Simulation summary

| Compound | Symmetry | Case | Method | Remark | Result |
|---|---|---|---|---|---|
| monoclinic Ag₂HgSnS₃Se | Cm, monoclinic | -1% uniaxial strain along [010] | r2SCAN+SOC | - | energy relative to the unstrained cell 0.337 meV/atom; uniaxial stress, positive in tension -0.427 GPa |
| rhombohedral Mg₃Zr₂ | R3̄m, rhombohedral | +1% biaxial strain in the (0001) plane | PET-MAD-S 1.6 (machine-learned potential) | - | energy relative to the unstrained cell 1.482 meV/atom; mean in-plane stress, positive in tension 1.027 GPa |
| monoclinic ZnSiPSb | Cc, monoclinic | +0.75% biaxial strain in the (001) plane | GGA-PBEsol | - | energy relative to the unstrained cell 0.827 meV/atom; mean in-plane stress, positive in tension 0.779 GPa |
| monoclinic ScAlO₃ (scandium aluminate) | P2₁/m, monoclinic | +3% biaxial strain in the (100) plane | GGA-PBEsol | - | energy relative to the unstrained cell 15.48 meV/atom; mean in-plane stress, positive in tension 6.900 GPa |
| M'-YTaO4 | P2/c | -1.5% biaxial strain in the (010) plane, other dimensions held | GGA-PBEsol | - | energy relative to the unstrained cell 7.737 meV/atom; mean in-plane stress, positive in tension -7.068 GPa |
| tetragonal NaAg₄Br₅ | I4/mmm, tetragonal | +0.8% biaxial strain in the (001) plane | GFN1-xTB (tight binding) | - | energy relative to the unstrained cell 0.769 meV/atom; mean in-plane stress, positive in tension 0.606 GPa |
| CaLaPd2As2 | P-3m1 | +3.6% uniaxial strain along [11-20] | vdW-DF-cx | doubtful | energy relative to the unstrained cell 9.475 meV/atom |
| orthorhombic InAlN₂ | Pmc2₁, orthorhombic | -1.6% biaxial strain in the (010) plane | r2SCAN-L | - | energy relative to the unstrained cell 6.989 meV/atom; mean in-plane stress, positive in tension -5.100 GPa |
| trigonal HfZr₂C₃ | P3m1, trigonal | +0.8% biaxial strain in the (0001) plane | GGA-PBEsol | - | energy relative to the unstrained cell 1.329 meV/atom; mean in-plane stress, positive in tension 1.661 GPa |
| delafossite YCuO2 | R-3m | +1% biaxial strain in the (11-20) plane | r²SCAN | - | energy relative to the unstrained cell 2.502 meV/atom; mean in-plane stress, positive in tension 2.600 GPa |
| orthorhombic P (phosphorus) | Amm2, orthorhombic | -2% biaxial strain in the (001) plane | r2SCAN+D3(BJ) | - | energy relative to the unstrained cell 6.700 meV/atom; mean in-plane stress, positive in tension -2.569 GPa |
| beta-gallium(II) sulfide | P6₃/mmc, hexagonal | +2.4% shear strain between [1-100] and [0001] | LDA | - | energy relative to the unstrained cell 0.466 meV/atom; shear stress 0.296 GPa |
| rhombohedral MgCd₃S₂Se₂ | R3m, rhombohedral | +2% biaxial strain in the (0001) plane | r2SCAN+SOC | - | energy relative to the unstrained cell 6.829 meV/atom; mean in-plane stress, positive in tension 2.543 GPa |
| zinc-blende BP | F-43m | -1.2% uniaxial strain along [001] | GFN1-xTB (tight binding) | - | energy relative to the unstrained cell 1.395 meV/atom; uniaxial stress, positive in tension -3.117 GPa |
| rhombohedral SrPbF₆ (strontium hexafluoroplumbate) | R3̄, rhombohedral | +2.25% shear strain between [1-100] and [11-20] | r²SCAN | - | energy relative to the unstrained cell 0.773 meV/atom; shear stress 0.231 GPa |
| tetragonal AcSBr | P4/nmm, tetragonal | -2.4% uniaxial strain along [001] | r2SCAN+SOC | - | energy relative to the unstrained cell 4.618 meV/atom; uniaxial stress, positive in tension -1.938 GPa |